DFT results

SiClCH3* → CH3* + SiCl* on the Si-terminated (10-11) surface of hexagonal MoSi2 by rev-vdW-DF2 => C-Si bond length in the transition state (breaking bond) 2.19 Å, absolute value of the transition-state imaginary frequency, frozen slab 226 cm^-1, net Bader charge on the adsorbate in the activated complex -0.30 e, ZPE difference between transition state and initial state -0.04 eV
SiF3CH3* → CH3* + SiF3* on Si-terminated NbSi2(10-12) by rev-vdW-DF2 (remark: the surface itself rearranges; a much lower path may exist; DFT didn't follow the whole path) => C-Si bond length in the transition state (breaking bond) 2.50 Å, absolute value of the transition-state imaginary frequency, frozen slab 111 cm^-1, net Bader charge on the adsorbate in the activated complex -0.85 e, ZPE difference between transition state and initial state -0.06 eV
SiHCH3* → CH3* + SiH* reaction on silicon-terminated PtSi(011) (axes b < a < c) by rev-vdW-DF2 (remark: a stray imaginary mode, so a lower structure may lie near) => C-Si bond length in the transition state (breaking bond) 2.15 Å, absolute value of the transition-state imaginary frequency, frozen slab 239 cm^-1, net Bader charge on the adsorbate in the activated complex 0.51 e, ZPE difference between transition state and initial state -0.05 eV